Computed values

crystal	symmetry	method	formation energy [eV/atom]
Cs<sub>2</sub>LiSbBr<sub>6</sub>	Amm2	PET-MAD-S 1.6 (machine-learned potential)	-1.56
CSn<sub>9</sub>	I-4	r2SCAN	0.24